| Crystal | Symmetry | Case | Method | Remark | Result |
|---|---|---|---|---|---|
| Ga on As's site near the interface of HfO2 on GaAs(110) | - | 3.1 Å into the GaAs from interface 1, the upper (110) face of GaAs against HfO2, at a site bonded to 4 Ga | DFT-HSE06 | one site in one model | net spin moment (charge state +1) 1 μB; length of the Ga atom's shortest bond, to Ga (charge state +1) 2.458 Å; intrinsic atomic orbital (IAO) charge of the Ga atom (charge state +1) 0.09 e; largest Hirshfeld spin of one atom, on Ga (charge state +1) 0.24 μB |
| an O dangling bond (backed by one Si) with added H near the interface of amorphous SiO2 on monolayer MoS2 | - | 1.1 Å into the amorphous SiO2 from interface 1 | r2SCAN+rVV10 | one site in one model; this method missed its lab check | O-H bond length (charge state 0) 0.973 Å; harmonic O-H stretch wavenumber (charge state 0) 3597 cm-1; anharmonic O-H stretch wavenumber (charge state 0) 3370 cm-1; harmonic O-D stretch wavenumber (charge state 0) 2619 cm-1; anharmonic O-D stretch wavenumber (charge state 0) 2499 cm-1 |
| N_i near the a-Al₂O₃/a-InGaZn₄O₇ interface | - | depth 1.7 Å in amorphous InGaZn₄O₇ measured from interface 1, bonds to 1 Al and 2 O in the +3 charge state and to 1 O and 3 Zn in the -1 state | HISS | one site in one model; a metastable level in HSE06; the glass itself may hold the carrier; its depth differs with its charge; the same calculation in HSE06 missed its lab check | transition level above valence band of amorphous InGaZn4O7 (+1/0) 2.52 eV |
| reactant complex for gas-phase abstraction from Al(CH₃)₃ by atomic bromine to give Al(CH₂)(CH₃)₂ and HBr | - | multiplicity: doublet | PBE0-D3(BJ)//ωB97X-D3(BJ) | not checked against measurements | enthalpy at 298 K relative to the separated reactants -139.3 kJ/mol |
| amorphous InGaZnO4 with 6.9 OH per nm² | - | loss peak (mostly the O-H stretch of hydrogen-bonded OH bonded to Ga and In) in the infrared difference spectrum (after less before, reacting groups only, field normal to the surface, 20 cm-1 line width) of the step O-H* + O-MoO2Cl* → (O)2MoO2* + HCl (earlier: MoO2Cl2 binds at O-H and loses Cl as HCl), 1.2 nm² cell | r2SCAN+rVV10 | such values missed their lab check in r2SCAN+rVV10; one small patch, and a learned potential made the glass; the product may have lower forms | harmonic wavenumber 3372 cm-1 |
| β-Ga₂O₃ | C2/m, No. 12 | Ga-site Mo (Mo_Ga), charge +2, spin 1/2, on the Ga site with 6 O at a mean 2.00 Å, about Cs symmetry, nucleus: O with 2 Ga at 1.89 to 2.07 Å and 1 Mo at 1.91 Å, 1.91 Å from the atom with the most spin, mean of 2 alike | DD-PBE0 on HSE06 geometries | - | isotropic ¹⁷O hyperfine coupling a 1.92 MHz; axial ¹⁷O hyperfine coupling b (A∥ = a + 2b) -8.41 MHz; quadrupole coupling eQVzz/h of ¹⁷O -2.06 MHz; net spin on the atom (in its Voronoi cell) 0.043 electrons |
| gas-phase ion-pair formation e⁻ + Mg(SiMe3)Cl → MgCl⁻ + SiMe3⁺ + e⁻ | - | - | CCSD(T)//ωB97X-D3(BJ) | not checked against measurements | thermochemical threshold energy at 0 K 7.15 eV |
| Ge replacing a dangling-bond Al atom whose three back-bonds go to N, near the Si₃N₄/Al₀.₂₅Ga₀.₇₅N interface on the polar faces of Al₀.₂₅Ga₀.₇₅N | - | depth 0.7 Å in Al₀.₂₅Ga₀.₇₅N from interface 1 between metal-polar (0001) Al₀.₂₅Ga₀.₇₅N and Si₃N₄ | DFT-r2SCAN | one site in one model; the same calculation in HSE06 missed its lab check | transition level above valence band of Al0.25Ga0.75N (+1/0) 1.05 eV |
| dissociation of adsorbed CH₃F into adsorbed CH₃ and F on the Hf/N-terminated HfN(100) surface | - | - | RPBE//rev-vdW-DF2 | not checked against measurements | reaction energy (each species adsorbed separately) -3.31 eV |
| luzonite-type AlGa₃As₄ | - | Ga-site Au (Au_Ga), alloy with an ordered atomic arrangement | DD-RSH-CAM | not converged with the cell's size; spin-orbit coupling matters here, and is left out; less sure for a partly filled d or f shell; a lower state may be missing | transition level above valence band (0/-1) 0.44 eV; transition level below conduction band (0/-1) 1.45 eV |
| alpha-Al₂O₃ | - | Al-site La (La_Al), ground-state structure at each charge state q | DD-r2SCAN | the supercell may bias an open shell's anisotropy; not checked against measurements | slope of the formation energy with tensile biaxial strain in the (001) plane (charge +1, Fermi level at the valence band top) -529 meV/%; slope of the formation energy with tensile strain under uniaxial stress along [100] (charge +1, Fermi level at the valence band top, minimum over orientations) -224 meV/%; slope of the formation energy with tensile strain under uniaxial stress along [100] (charge +1, Fermi level at the valence band top, maximum over orientations) -160 meV/% |
| first transition state (TS1) for breaking the Si-N bond of the Si3N4 model cluster SiF₃-N(SiH₃)₂ with HF₂⁻(aq) | - | 2 further explicit waters, etchant at 1 mol/L, associative path; at this point: Si-F forms and H transfer | B3LYP-D4/C-PCM | - | Si-N distance (bond to the leaving group) 1.684 Å; magnitude of the imaginary frequency 100 cm-1; Si-F distance (forming bond) 2.457 Å; angle between the forming bond and the bond to the leaving group 81 degrees |
| cobalt diffusion in the Ru lattice | - | - | DFT-PBEsol | the same calculation in r2SCAN missed its lab check | energy of the substitutional Co above the most stable state of Co there 0.00 eV; energy of the pair of substitutional Co and a vacancy on Ru sites above the most stable state of Co there 3.02 eV |
| aqueous [WOF(OH)₂(H₂O)₂]/[WF(OH)₃(H₂O)₂] couple, [WOF(OH)₂(H₂O)₂] + H⁺ + e⁻ ⇌ [WF(OH)₃(H₂O)₂] | - | - | LC-ωPBE-D3(BJ)/SMD//B3LYP-D4 with no outer waters | the same calculation in ωB97M-V/SMD missed its lab check; the method's mean absolute error on like measurements is 0.44 V | standard reduction potential vs SHE -0.81 V |
| α-cristobalite SiO2(101) with 4.9 single silanols per nm² | - | band of the skeletal bend at N bonded to two C and Hf (mixed with the Hf-N stretch of N bonded to two C and Hf; one mode per cell) at the reacting site after the step Hf-O-H* + Hf(NMe2)4 → Hf-O-Hf(NMe2)3* + HNMe2 (earlier: HfCl4 binds at O-H and loses Cl as HCl, then H2O replaces the grafted group's Cl with OH, releasing HCl (three times)), 1.6 nm² cell | r2SCAN+rVV10 | not checked against measurements; the product may have lower forms | infrared intensity (per cell, field normal to the surface) 2.1 km/mol |
| amorphous In-Zn oxide (In:Zn = 5:1) | - | O atom (bonded to 3 In; 3.78 Å from the defect) at interstitial H (charge +1; as a hydroxyl; nearest metals In at 2.4 Å, In at 2.6 Å, Zn at 2.8 Å, In at 2.8 Å and In at 2.8 Å) | DFT-r2SCAN | such values missed their lab check; a learned potential made the glass | quadrupole coupling C_Q of ¹⁷O 5.31 MHz; field-gradient asymmetry η 0.38 |
| wurtzite Al₀.₇₅Sc₀.₂₅N with 8.33% Si on the cation sublattice and 8.33% C on the anion sublattice | - | unstressed, one Al₃₂Sc₁₂Si₄C₄N₄₄ SQS, +P to −P along the lowest unconstrained path located, 48 f.u. switched | HSE06 on r2SCAN+rVV10 geometries | not checked against measurements | switching barrier 82.7 meV per formula unit |
| gas-phase dissociative ionization e⁻ + GaMe2(iBu) → GaMe2⁺ + iBu + 2 e⁻ | - | - | CCSD(T)//ωB97X-D3(BJ) | not checked against measurements | thermochemical threshold energy at 0 K 9.13 eV |
| pristine (111) facet of Ni | - | ordered monolayer of the carboxylic acid C3H6O2 (R-COOH → RCOO* + ½ H2, R = ethyl), 3.85 molecules/nm², 1 per cell | BEEF-vdW on rev-vdW-DF2 geometries | this kind of calculation missed its lab check; such changes were mostly too negative | change in work function on coating -1.22 eV |
| Mo₃Si | Pm-3n, No. 223 | Li diffusion via vacancies, on the Mo sublattice, in a pair with one Mo vacancy | DFT-r2SCAN | - | Bader charge of Li (in the lowest state) 0.85 e; magnetic moment of Li (in the lowest state) 0 μB; relaxation volume (in the lowest state) -5.6 Å³; shortest Li-Si distance (in the lowest state) 2.60 Å; shortest Li-Mo distance (in the lowest state) 2.71 Å |
| Al(C₂H₅)(C5H7O2) at the Al/Ru-terminated RuAl (110) surface | - | acac: acetylacetonate | rev-vdW-DF2 | - | Al-C bond length within the adsorbate 1.97 Å; longest C-C bond length within the adsorbate 1.53 Å; C-H bond length within the adsorbate 1.21 Å; longest Al-O bond length within the adsorbate 1.89 Å; longest C-O bond length within the adsorbate 1.42 Å |
| AlN(0001) with every top Al capped, three quarters by NH₂ and one quarter by NH₃ | - | recoil ejection of Al(NH2) from the surface, 13.92 eV kick of the Al(NH₂) group as a whole away from the surface along its normal, attached through 3 Al-N bonds, Al 2.42 Å below the topmost atom, 1.00 nm² cell at 0 K, one trajectory, fragment = kicked atoms with any co-departing ligands, minus dropped ones | r2SCAN molecular dynamics | may be off, as the trajectory didn't conserve energy well | magnetic moment within the departing fragment's atomic spheres (at 6.83 fs) 0.00 μB; magnetic moment within the departing fragment's atomic spheres (at 13.69 fs) 0.00 μB; magnetic moment within the departing fragment's atomic spheres (at 22.43 fs) 0.00 μB; magnetic moment within the departing fragment's atomic spheres (at 34.38 fs) 0.00 μB; magnetic moment within the departing fragment's atomic spheres (at 50.88 fs) 0.30 μB; magnetic moment within the departing fragment's atomic spheres (at 73.38 fs) 0.28 μB |
| Ni2Si | Pnma | B migration by the interstitial mechanism, in the fastest direction, along [010] | PBEsol + harmonic transition-state theory on rescaled r2SCAN geometries and vibrations | not checked against measurements; most of the impurity would be trapped at vacancies, so a measured diffusivity would be lower; reaching this path from the most stable site may cost more | log10 of the diffusivity in m²/s (100 °C) -14.2; log10 of the diffusivity in m²/s (400 °C) -10.9; log10 of the diffusivity in m²/s (800 °C) -9.3; activation energy of diffusion (Arrhenius slope at 400 °C) 0.55 eV; log10 of the diffusion prefactor D0 in m²/s (400 °C) -6.7 |
| hexagonal La₂O₃ | P-3m1, No. 164 | La-site Sr adjacent to La-site Y (Sr_La–Y_La), charge 0, spin 1/2, about C1 symmetry, nucleus: La with 7 O at 2.32 to 2.79 Å, 4.77 Å from the atom with the most spin | r2SCAN on HSE06 geometries | a lower, rearranged state exists; the isotropic part lacks core polarization | isotropic ¹³⁹La hyperfine coupling a 7.82 MHz; axial ¹³⁹La hyperfine coupling b (A∥ = a + 2b) 5.62 MHz |
| rutile (TiO₂) | - | Ti-site Hg (Hg_Ti), total magnetization (μB): 0 for q = +2, 1 for q = +1 | HISS + one-dimensional multiphonon theory with HSE06 coupling | one charge is never the lowest (negative U); depends on the cell's size; the host also self-traps holes; other routes probably dominate; such values missed their lab check badly, and real capture can be far faster | direct multiphonon capture cross-section at 300 K (hole capture at charge +1) 4.1e-17 cm² |
| amorphous In-Ga-Zn-O (In:Ga:Zn = 3:1:1) | - | O atom (bonded to 2 Ga and 1 Zn; 2.88 Å from the defect) at an O vacancy holding one H (charge -1; as H on metal; the missing O was bonded to 2 In and 2 Zn; nearest metals Zn at 1.7 Å, Zn at 1.9 Å, In at 2.4 Å, Zn at 2.5 Å and Ga at 3.2 Å) | LAK on r2SCAN geometries | such values missed their lab check; a learned potential made the glass; it may ionize in a larger cell; metals trap two of the electrons, and in HSE06 such forms are almost never as stable as charge +1; includes a lasting rearrangement of the glass | quadrupole coupling C_Q of ¹⁷O 4.11 MHz |
| amorphous indium zinc oxide with an atomic In:Zn ratio of 1:3 | - | Zn atom (neighbours O at 1.88, 1.93 and 1.94 Å; nearest metal Zn at 3.01 Å; 2.13 Å from the defect) at an O vacancy (charge +2; the missing O was bonded to 4 Zn; nearest metals Zn at 1.8 Å, Zn at 1.9 Å, Zn at 2.0 Å, Zn at 2.1 Å and Zn at 3.0 Å) | DFT-r2SCAN | such values missed their lab check; a learned potential made the glass | quadrupole coupling C_Q of ⁶⁷Zn 50.3 MHz; field-gradient asymmetry η 0.34 |
| initially clean TiO₂-terminated tetragonal SrTiO₃(001) slab with 9.9 HF per square nanometre adsorbed | - | reaction HF(g) → HF(surface, split or whole), cell area 1.21 nm² | rev-vdW-DF2//r2SCAN+rVV10 | not checked against measurements; a rebuilt layer, which a real surface needn't reach | mean reaction energy (from zero up to this coverage) -1.50 eV; mean reaction energy (from 7.4 per nm² up to this coverage) -1.05 eV |
| bare Cu2O(111) | - | Al atom (in CH3Al; bonded to C, and to 3 O of the surface) of reacted AlMe3 (split into CH3Al (on O), CH3 (on O) and CH3CuO (with CuO from the slab, with no bond to the surface)), coverage 0.81 per nm² | PBEsol ΔSCF on r2SCAN+rVV10 geometries | its lab check passed, but had no case like this; another termination may be more stable; the surface is metastable, as it has a lower form; includes a rearrangement of the slab; its calibration, in a metal, may not carry over; other products may be lower | core-level Al 2p3/2 binding energy (from the vacuum level of the adsorbate-free surface, calibrated to one measured line) 78.35 eV |
| amorphous In-Ga-Zn-O (In:Ga:Zn = 1:1:4) | - | O atom (bonded to 1 In and 3 Zn; to 1 In and 2 Zn without the defect; 2.78 Å from the defect) at interstitial H (charge -1; as a hydroxyl; nearest metals Ga at 2.5 Å, Zn at 2.6 Å, Zn at 2.6 Å, Zn at 2.9 Å and Ga at 2.9 Å) | DFT-r2SCAN | such values missed their lab check; a learned potential made the glass; it may ionize in a larger cell; metals trap two of the electrons, and in HSE06 such forms are almost never as stable as charge +1 | quadrupole coupling C_Q of ¹⁷O -1.90 MHz; field-gradient asymmetry η 0.81 |
| hydrogen-covered Si(001) with a (2×1) reconstruction | - | reaction GeCl4(g) + H* → GeCl3* + HCl(g) (exchange with a surface group; the two bonds swap partners) at a surface Ge atom next to Si, simulation cell of area 2.36 nm² | rev-vdW-DF2//r2SCAN+rVV10 | not checked against measurements | adsorption energy before reaction (negative if bound) -0.34 eV; reaction energy (from the separated reactants to the separated products) -0.54 eV |
| gaseous GaCl2(OMe) | - | name: dichloro(methoxo)gallium | G0W0@ωB97X-D3(BJ)//ωB97X-D3(BJ) | not checked against measurements | binding energy of occupied level 14 (counted from the highest, with levels of like energy grouped) 27.9 eV; binding energy of occupied level 15 (counted from the highest, with levels of like energy grouped) 31.2 eV |